First-principles data

Crystal, Symmetry, Theory, Result
TlAgMg₂F₆, Fm3̄m, r2SCAN, mean atoms-in-molecules (AIM) basin volume for Tl 22.2 Å³; mean atoms-in-molecules (AIM) basin volume for Ag 19.2 Å³; mean atoms-in-molecules (AIM) basin volume for Mg 4.5 Å³; mean atoms-in-molecules (AIM) basin volume for F 12.9 Å³
RbTb(SeO₄)₂, P3̄, r2SCAN, mean atoms-in-molecules (AIM) basin volume for Rb 27.8 Å³; mean atoms-in-molecules (AIM) basin volume for Tb 14.2 Å³; mean atoms-in-molecules (AIM) basin volume for Se 8.5 Å³; mean atoms-in-molecules (AIM) basin volume for O 18.5 Å³
Cu₂V₇S₁₂, P1̄, r2SCAN, mean atoms-in-molecules (AIM) basin volume for Cu 10.9 Å³; mean atoms-in-molecules (AIM) basin volume for V 9.5 Å³; mean atoms-in-molecules (AIM) basin volume for S 21.6 Å³
NbVCo2, P4/mmm, r2SCAN, mean atoms-in-molecules (AIM) basin volume for Nb 14.3 Å³; mean atoms-in-molecules (AIM) basin volume for V 10.5 Å³; mean atoms-in-molecules (AIM) basin volume for Co 14.3 Å³
InVF6, R-3, r2SCAN+U, mean atoms-in-molecules (AIM) basin volume for In 11.1 Å³; mean atoms-in-molecules (AIM) basin volume for V 7.7 Å³; mean atoms-in-molecules (AIM) basin volume for F 14.9 Å³
Sc₄Rh₃Pt, R3̄m, r2SCAN, mean atoms-in-molecules (AIM) basin volume for Sc 10.1 Å³; mean atoms-in-molecules (AIM) basin volume for Rh 22.9 Å³; mean atoms-in-molecules (AIM) basin volume for Pt 25.6 Å³
Tm2CdGe2, P4/mbm, r2SCAN, mean atoms-in-molecules (AIM) basin volume for Tm 16.6 Å³; mean atoms-in-molecules (AIM) basin volume for Cd 24.5 Å³; mean atoms-in-molecules (AIM) basin volume for Ge 24.5 Å³
PdIrTe₄, P2/m, r2SCAN+rVV10, mean atoms-in-molecules (AIM) basin volume for Pd 18.5 Å³; mean atoms-in-molecules (AIM) basin volume for Ir 20.2 Å³; mean atoms-in-molecules (AIM) basin volume for Te 27.2 Å³
Zr3Ti2Co3, Cmcm, r2SCAN, mean atoms-in-molecules (AIM) basin volume for Zr 16.3 Å³; mean atoms-in-molecules (AIM) basin volume for Ti 11.8 Å³; mean atoms-in-molecules (AIM) basin volume for Co 20.0 Å³
Tb4Co3Ga16, P4/mmm, r2SCAN, mean atoms-in-molecules (AIM) basin volume for Tb 16.5 Å³; mean atoms-in-molecules (AIM) basin volume for Co 14.3 Å³; mean atoms-in-molecules (AIM) basin volume for Ga 17.8 Å³
Sc3VC3, Cmcm, r2SCAN, mean atoms-in-molecules (AIM) basin volume for Sc 10.3 Å³; mean atoms-in-molecules (AIM) basin volume for V 15.0 Å³; mean atoms-in-molecules (AIM) basin volume for C 16.9 Å³
NaCr₃Se₃, P6₃/m, r2SCAN, mean atoms-in-molecules (AIM) basin volume for Na 10.6 Å³; mean atoms-in-molecules (AIM) basin volume for Cr 13.1 Å³; mean atoms-in-molecules (AIM) basin volume for Se 32.0 Å³
Y₃Mg₃RhIrCu, P6̄, r2SCAN, mean atoms-in-molecules (AIM) basin volume for Y 16.6 Å³; mean atoms-in-molecules (AIM) basin volume for Mg 7.8 Å³; mean atoms-in-molecules (AIM) basin volume for Rh 36.7 Å³; mean atoms-in-molecules (AIM) basin volume for Ir 38.5 Å³; mean atoms-in-molecules (AIM) basin volume for Cu 37.7 Å³
PdS₂Cl₆, P1̄, r2SCAN+rVV10, mean atoms-in-molecules (AIM) basin volume for Pd 17.9 Å³; mean atoms-in-molecules (AIM) basin volume for S 17.8 Å³; mean atoms-in-molecules (AIM) basin volume for Cl 28.3 Å³
La3BiO7, Cmcm, r2SCAN, mean atoms-in-molecules (AIM) basin volume for La 18.7 Å³; mean atoms-in-molecules (AIM) basin volume for Bi 12.5 Å³; mean atoms-in-molecules (AIM) basin volume for O 14.9 Å³
BiCuRuO₅, C2/c, r2SCAN+U, mean atoms-in-molecules (AIM) basin volume for Bi 19.0 Å³; mean atoms-in-molecules (AIM) basin volume for Cu 12.3 Å³; mean atoms-in-molecules (AIM) basin volume for Ru 10.1 Å³; mean atoms-in-molecules (AIM) basin volume for O 12.9 Å³
CeCrPO, P4/nmm, r2SCAN, mean atoms-in-molecules (AIM) basin volume for Ce 17.5 Å³; mean atoms-in-molecules (AIM) basin volume for Cr 12.2 Å³; mean atoms-in-molecules (AIM) basin volume for P 23.6 Å³; mean atoms-in-molecules (AIM) basin volume for O 11.9 Å³
ErIr2Si2, I4/mmm, r2SCAN, mean atoms-in-molecules (AIM) basin volume for Er 14.7 Å³; mean atoms-in-molecules (AIM) basin volume for Ir 21.4 Å³; mean atoms-in-molecules (AIM) basin volume for Si 11.7 Å³
Zr₂Te, Pnma, r2SCAN, mean atoms-in-molecules (AIM) basin volume for Zr 19.4 Å³; mean atoms-in-molecules (AIM) basin volume for Te 30.3 Å³
Ca₂Rh₅B₂Sb, P4/mbm, r2SCAN, mean atoms-in-molecules (AIM) basin volume for Ca 11.4 Å³; mean atoms-in-molecules (AIM) basin volume for Rh 17.5 Å³; mean atoms-in-molecules (AIM) basin volume for B 8.0 Å³; mean atoms-in-molecules (AIM) basin volume for Sb 19.2 Å³
TlCu(SO4)(OH), P21/m, r2SCAN+U+rVV10, mean atoms-in-molecules (AIM) basin volume for Tl 28.4 Å³; mean atoms-in-molecules (AIM) basin volume for Cu 9.2 Å³; mean atoms-in-molecules (AIM) basin volume for H 1.8 Å³; mean atoms-in-molecules (AIM) basin volume for S 3.5 Å³; mean atoms-in-molecules (AIM) basin volume for O 13.9 Å³
LaYAs2, P4/mmm, r2SCAN+rVV10, mean atoms-in-molecules (AIM) basin volume for La 21.7 Å³; mean atoms-in-molecules (AIM) basin volume for Y 16.7 Å³; mean atoms-in-molecules (AIM) basin volume for As 34.9 Å³
ScMgAgIn, F4̄3m, r2SCAN, mean atoms-in-molecules (AIM) basin volume for Sc 12.6 Å³; mean atoms-in-molecules (AIM) basin volume for Mg 6.5 Å³; mean atoms-in-molecules (AIM) basin volume for Ag 28.9 Å³; mean atoms-in-molecules (AIM) basin volume for In 33.3 Å³
Rh₂AuSi₄, R3̄m, r2SCAN, mean atoms-in-molecules (AIM) basin volume for Rh 18.4 Å³; mean atoms-in-molecules (AIM) basin volume for Au 21.6 Å³; mean atoms-in-molecules (AIM) basin volume for Si 12.8 Å³
BaAg₄Au₈, I4/mmm, r2SCAN, mean atoms-in-molecules (AIM) basin volume for Ba 23.7 Å³; mean atoms-in-molecules (AIM) basin volume for Ag 16.2 Å³; mean atoms-in-molecules (AIM) basin volume for Au 20.9 Å³
CuRhTe4, P2/m, r2SCAN+rVV10, mean atoms-in-molecules (AIM) basin volume for Cu 14.3 Å³; mean atoms-in-molecules (AIM) basin volume for Rh 17.6 Å³; mean atoms-in-molecules (AIM) basin volume for Te 29.3 Å³
FeRuO₄, P2₁/c, r2SCAN+U, mean atoms-in-molecules (AIM) basin volume for Fe 7.5 Å³; mean atoms-in-molecules (AIM) basin volume for Ru 9.7 Å³; mean atoms-in-molecules (AIM) basin volume for O 11.5 Å³
Sc₆GeSe₅, C2/m, r2SCAN, mean atoms-in-molecules (AIM) basin volume for Sc 11.5 Å³; mean atoms-in-molecules (AIM) basin volume for Ge 30.1 Å³; mean atoms-in-molecules (AIM) basin volume for Se 29.5 Å³
C₁₁H₁₅CuN₃O₅, P1̄, r2SCAN+rVV10, mean atoms-in-molecules (AIM) basin volume for N 16.0 Å³; mean atoms-in-molecules (AIM) basin volume for H 4.8 Å³; mean atoms-in-molecules (AIM) basin volume for Cu 11.5 Å³; mean atoms-in-molecules (AIM) basin volume for C 8.7 Å³; mean atoms-in-molecules (AIM) basin volume for O 15.6 Å³
LaMgZn₁₇, R3m, r2SCAN, mean atoms-in-molecules (AIM) basin volume for La 21.6 Å³; mean atoms-in-molecules (AIM) basin volume for Mg 7.7 Å³; mean atoms-in-molecules (AIM) basin volume for Zn 16.0 Å³
La₄As₃Se, P2/c, r2SCAN+rVV10, mean atoms-in-molecules (AIM) basin volume for La 23.1 Å³; mean atoms-in-molecules (AIM) basin volume for As 35.4 Å³; mean atoms-in-molecules (AIM) basin volume for Se 34.1 Å³
BiPtTeO₆, P3̄1c, r2SCAN, mean atoms-in-molecules (AIM) basin volume for Bi 18.9 Å³; mean atoms-in-molecules (AIM) basin volume for Pt 13.3 Å³; mean atoms-in-molecules (AIM) basin volume for Te 10.3 Å³; mean atoms-in-molecules (AIM) basin volume for O 13.6 Å³